{"compound": "Y6CO5", "space_group": "C2/m", "method": "r²SCAN", "CIE L*": 91, "CIELAB a*": -9, "b* value": 47, "CIE 1976 a,b chroma": 48}
{"compound": "LaPdCuGa2", "space_group": "I-4m2", "method": "r²SCAN", "CIE L*": 77, "CIELAB a*": 4, "b* value": 12, "CIE 1976 a,b chroma": 13}
{"compound": "LaScIn2", "space_group": "P4/mmm", "method": "r²SCAN", "CIE L*": 82, "CIELAB a*": -2, "b* value": 4, "CIE 1976 a,b chroma": 5}
{"compound": "Sc3Rh2Sn", "space_group": "P4/mmm", "method": "r²SCAN", "CIE L*": 76, "CIELAB a*": 1, "b* value": 6, "CIE 1976 a,b chroma": 6}
{"compound": "InGa8", "space_group": "I4/mmm", "method": "r²SCAN", "CIE L*": 97, "CIELAB a*": 0.00, "b* value": 0.00, "CIE 1976 a,b chroma": 0.00}
{"compound": "Y2Zn7Al", "space_group": "P-4m2", "method": "r²SCAN", "CIE L*": 75, "CIELAB a*": 0.00, "b* value": 3, "CIE 1976 a,b chroma": 3}
{"compound": "ScFeGa", "space_group": "Imma", "method": "r²SCAN", "CIE L*": 76, "CIELAB a*": 1, "b* value": 6, "CIE 1976 a,b chroma": 6}
{"compound": "La2Cu4ZnSn", "space_group": "P-3m1", "method": "r²SCAN", "CIE L*": 77, "CIELAB a*": 5, "b* value": 5, "CIE 1976 a,b chroma": 8}
{"compound": "Sr2Mg6Ag3", "space_group": "P-62m", "method": "r²SCAN", "CIE L*": 92, "CIELAB a*": 0.00, "b* value": 4, "CIE 1976 a,b chroma": 4}
{"compound": "AgGa14Al", "space_group": "P4/mmm", "method": "r²SCAN", "CIE L*": 97, "CIELAB a*": 0.00, "b* value": 0.00, "CIE 1976 a,b chroma": 0.00}
{"compound": "CaNi2B", "space_group": "P6222", "method": "r²SCAN", "CIE L*": 80, "CIELAB a*": 1, "b* value": 4, "CIE 1976 a,b chroma": 4}
{"compound": "ScMnCoP2", "space_group": "I-4m2", "method": "r²SCAN", "CIE L*": 71, "CIELAB a*": 0.00, "b* value": 1, "CIE 1976 a,b chroma": 1}
{"compound": "AlTi3N4", "space_group": "Pm-3m", "method": "r²SCAN", "CIE L*": 74, "CIELAB a*": 19, "b* value": 49, "CIE 1976 a,b chroma": 52}
{"compound": "Ba2Zn3GaGe4", "space_group": "P-4m2", "method": "r²SCAN", "CIE L*": 78, "CIELAB a*": 0.00, "b* value": -4, "CIE 1976 a,b chroma": 4}
{"compound": "Zr2PdCu2", "space_group": "P4/mbm", "method": "r²SCAN", "CIE L*": 72, "CIELAB a*": 9, "b* value": -2, "CIE 1976 a,b chroma": 9}
{"compound": "Ba2Ag7Zn2", "space_group": "C2/m", "method": "r²SCAN", "CIE L*": 86, "CIELAB a*": 0.00, "b* value": 7, "CIE 1976 a,b chroma": 7}
{"compound": "AuSb2S2", "space_group": "P21/m", "method": "r2SCAN+rVV10", "CIE L*": 69, "CIELAB a*": 0.00, "b* value": -1, "CIE 1976 a,b chroma": 1}
{"compound": "Ti3Ni3Pd", "space_group": "P63/m", "method": "r²SCAN", "CIE L*": 80, "CIELAB a*": 0.00, "b* value": -3, "CIE 1976 a,b chroma": 3}
{"compound": "ScHf5N5", "space_group": "C2/m", "method": "r²SCAN", "CIE L*": 79, "CIELAB a*": 1, "b* value": 7, "CIE 1976 a,b chroma": 7}
{"compound": "La6OsPt2Cl3", "space_group": "C2/m", "method": "r2SCAN+rVV10", "CIE L*": 56, "CIELAB a*": 7, "b* value": -14, "CIE 1976 a,b chroma": 15}
{"compound": "PtCu4Ga", "space_group": "P-3m1", "method": "r²SCAN", "CIE L*": 82, "CIELAB a*": 4, "b* value": 11, "CIE 1976 a,b chroma": 12}
{"compound": "CaPtAl9", "space_group": "P63/mmc", "method": "r²SCAN", "CIE L*": 86, "CIELAB a*": 0.00, "b* value": -2, "CIE 1976 a,b chroma": 2}
{"compound": "Na4Zn2SnGe", "space_group": "Amm2", "method": "r²SCAN", "CIE L*": 79, "CIELAB a*": -2, "b* value": -3, "CIE 1976 a,b chroma": 3}
{"compound": "Hf2ZrIrAg2Al3", "space_group": "Amm2", "method": "r²SCAN", "CIE L*": 73, "CIELAB a*": 4, "b* value": -2, "CIE 1976 a,b chroma": 5}